Calculated properties

LaYSn2 in P4/mmm, #123 was studied in WC (remark: doubtful), where its average band velocity magnitude at EF equals 2.955 10⁵ m/s.
Within DFT (LDA), YGaSi2 in P4/mmm (remark: doubtful) is found to have an average band velocity magnitude at EF of 7.279 10⁵ m/s.
Within HISS, L12 Pt3Ag in Pm-3m, #221 (remark: doubtful) is found to have an average band velocity magnitude at EF of 4.564 10⁵ m/s.
Within vdW-DF3-opt2, PtCdAgZn in P4mm (remark: doubtful) is found to have an average band velocity magnitude at EF of 8.401 10⁵ m/s.
CuAg in P4/nmm, #129 was studied in r2SCAN+D4 (remark: doubtful), where its average band velocity magnitude at EF equals 11.22 10⁵ m/s.
Within DFT-r2SCAN, SrMg2Lu in P4/mmm (remark: doubtful) is found to have an average band velocity magnitude at EF of 3.483 10⁵ m/s.
Ag2InGa in P4/mmm, #123 (on the lattice of Mg2InGa) was studied in SG4 (remark: doubtful), where its average band velocity magnitude at EF equals 10.14 10⁵ m/s.
Y2InS in R-3m, #166 was studied in DFT-HSE06 (remark: doubtful), where its average band velocity magnitude at EF equals 5.304 10⁵ m/s.